Simulation summary

an isolated pair of neutral Ba and Hf atoms, lowest electronic state found, spin-unrestricted by scalar-relativistic r2SCAN => number of excess majority-spin electrons at a distance of 1.8 Å 4, number of excess majority-spin electrons at a distance of 2 Å 4, number of excess majority-spin electrons at a distance of 2.2 Å 4, number of excess majority-spin electrons at a distance of 2.4 Å 4, number of excess majority-spin electrons at a distance of 2.6 Å 4
isolated Sc⁰–Zn⁰ atom pair, spin-polarized (unrestricted), lowest state found by scalar-relativistic r2SCAN => number of excess majority-spin electrons at a distance of 0.2 Å 3, number of excess majority-spin electrons at a distance of 0.25 Å 3, number of excess majority-spin electrons at a distance of 0.3 Å 3, number of excess majority-spin electrons at a distance of 0.35 Å 1, number of excess majority-spin electrons at a distance of 0.4 Å 1, number of excess majority-spin electrons at a distance of 0.45 Å 3
isolated Fe⁰–W⁰ atom pair, spin-polarized (unrestricted), lowest state found by scalar-relativistic r2SCAN => number of excess majority-spin electrons at a distance of 0.8 Å 2, number of excess majority-spin electrons at a distance of 0.9 Å 2, number of excess majority-spin electrons at a distance of 1 Å 2, number of excess majority-spin electrons at a distance of 1.1 Å 2, number of excess majority-spin electrons at a distance of 1.2 Å 2, number of excess majority-spin electrons at a distance of 1.3 Å 2
isolated Rh⁰–Ta⁰ atom pair, spin-polarized (unrestricted), lowest state found by scalar-relativistic ωB97M-V (remark: unlike r2SCAN's) => number of excess majority-spin electrons at a distance of 0.35 Å 0.00, number of excess majority-spin electrons at a distance of 1.2 Å 2
isolated H⁰–Y⁰ atom pair, spin-polarized (unrestricted), lowest state found by scalar-relativistic r2SCAN (remark: spin-contaminated, so the true ground state's may differ) => number of excess majority-spin electrons at a distance of 0.35 Å 2, number of excess majority-spin electrons at a distance of 0.4 Å 2
isolated P⁰–Re⁰ atom pair, spin-polarized (unrestricted), lowest state found by scalar-relativistic MP2 (remark: unlike r2SCAN's) => number of excess majority-spin electrons at a distance of 0.7 Å 0.00, number of excess majority-spin electrons at a distance of 0.8 Å 0.00, number of excess majority-spin electrons at a distance of 1.4 Å 2, number of excess majority-spin electrons at a distance of 1.5 Å 2, number of excess majority-spin electrons at a distance of 1.6 Å 2, number of excess majority-spin electrons at a distance of 2 Å 0.00
an isolated pair of neutral Mn and Lu atoms, lowest electronic state found, spin-unrestricted by scalar-relativistic LDA (remark: unlike r2SCAN's) => number of excess majority-spin electrons at a distance of 0.3 Å 0.00, number of excess majority-spin electrons at a distance of 0.35 Å 0.00, number of excess majority-spin electrons at a distance of 2 Å 2
isolated B⁰–V⁰ atom pair, spin-polarized (unrestricted), lowest state found by scalar-relativistic MP2 (remark: unlike r2SCAN's) => number of excess majority-spin electrons at a distance of 0.125 Å 2, number of excess majority-spin electrons at a distance of 0.15 Å 2, number of excess majority-spin electrons at a distance of 0.2 Å 2, number of excess majority-spin electrons at a distance of 0.25 Å 2, number of excess majority-spin electrons at a distance of 0.3 Å 2, number of excess majority-spin electrons at a distance of 0.35 Å 2
isolated P⁰–V⁰ atom pair, spin-polarized (unrestricted), lowest state found by scalar-relativistic CCSD(T) (remark: unlike r2SCAN's) => number of excess majority-spin electrons at a distance of 0.8 Å 0.00, number of excess majority-spin electrons at a distance of 1.4 Å 2
an isolated pair of neutral Nb and Re atoms, lowest electronic state found, spin-unrestricted by scalar-relativistic r2SCAN => number of excess majority-spin electrons at a distance of 1.5 Å 0.00, number of excess majority-spin electrons at a distance of 1.6 Å 0.00, number of excess majority-spin electrons at a distance of 1.8 Å 0.00
an isolated pair of neutral Zr and I atoms, lowest electronic state found, spin-unrestricted by scalar-relativistic LDA (remark: unlike r2SCAN's) => number of excess majority-spin electrons at a distance of 1.6 Å 1, number of excess majority-spin electrons at a distance of 2.4 Å 1
free pair of neutral palladium atoms, spin-polarized (unrestricted), lowest state found by scalar-relativistic LDA (remark: unlike r2SCAN's) => number of excess majority-spin electrons at a distance of 0.8 Å 2, number of excess majority-spin electrons at a distance of 1.4 Å 0.00